Calculated properties

[PBE] rock-salt sodium hydride, neutral Li_i, 32-atom cell, H-rich (remark: doubtful: it includes the strain energy of another functional's geometry): formation energy E_f = 2.16 eV